With GGA-PBEsol, we obtain for the (100) WTiO4 surface (P21212) (thickness t = 7.0 Å) a surface energy of 1.39 J/m2. Calculations on a neutral hydrogen interstitial defect (H_i) in HfTi4Se8Te2 (P-3m1) (45-atom simulation cell) with rev-vdW-DF2 yield a DOS near EF (about ±0.4 eV) of 0.449 states/eV per atom. Calculations on ordered Cd0.5Zn0.5O (Cmc21) with r2SCAN+D3(BJ) yield a theoretical Eg of 0.36 eV. With r2SCAN meta-GGA, we obtain for CsLiTeBr4Cl2 (C2) a θD from the mean sound velocity of 116.8 K. With r2SCAN meta-GGA, we obtain for a neutral vacant copper site (VCu) (8-fold site) in TaCu3 (P4/mmm) (32-atom simulation cell) an average outward relaxation of the first-neighbor shell around the defect of -0.095 Å and a maximum host-atom displacement Δr_max of 0.095 Å. Calculations on TiNiAl2 (Cmcm) with MEAM (force field) (remark: doubtful: it relaxed to a cell whose proportions differ from the given one's by over 8%) yield a wavenumber of the lowest-lying optical phonon at the Brillouin zone centre (negative if imaginary) of 146.7 cm^-1. Calculations on Mn5FeNi4 (P4/m) with MEAM (force field) (remark: doubtful: it relaxed to a cell whose proportions differ from the given one's by over 8%) yield a volume of 12.0 Å^3/atom. Calculations on LiTlZnSe2 (C2/m) with r2SCAN meta-GGA yield a theoretical Eg of 1.85 eV. Calculations on TaSn3SSe7 (Pm) with r2SCAN+D3(BJ) yield a ΔEf of -0.56 eV/atom. With OFR2, we obtain for a platinum dopant on an iridium site (PtIr) (6-fold site) in La3Ir7Pd2 (C2/m) (1 out of 21) (remark: doubtful: it includes the strain energy of another functional's geometry) a substitutional energy of -0.71 eV. With r2SCAN meta-GGA, we obtain for the (110) surface of HfNbMn2 (Fm-3m) (8.7 Å film) (remark: doubtful: it includes the strain energy of another functional's geometry) a surface energy of 2.12 J/m2. Calculations on Br substituting for I (site 2 of 2) in K2NaYI6 (R3) (1 in 18) with HSE06 hybrid DFT yield a theoretical max. energy gap near EF of 4.543 eV and a theoretical energy gap between occupied and unoccupied states of 4.543 eV. With GGA-PBEsol, we obtain for In3PSb2 (Cm) (remark: without LO-TO splitting) a highest-frequency Γ mode without LO–TO splitting of 291 cm^-1. Calculations on the (11-20) ZnWN2 surface (P63/mmc) (thickness t = 4.3 Å) with DFT-LDA (remark: doubtful: the gap is so narrow that the bands may be crossed or inverted) yield a theoretical Eg of 0.06 eV. With GGA-PBEsol, we obtain for Ni substituting for Pt in FePtPdCu (I-4m2) (1 in 8) a DOS near EF (about ±0.4 eV) of 0.566 states/eV per atom, a spin polarization near the Fermi level of -42.45 %, a total spin magnetic moment of the cell of 30.82 μ_B and a max. atomic spin moment ms of 3.170 μ_B. Calculations on a slab cut parallel to the (100) plane of ScGeO (thickness ≈ 7 Å, indices referred to the ordered cell, La substituted for the outermost Sc) with HSE06 hybrid DFT (remark: doubtful) yield an E_vac − EF of 2.32 eV.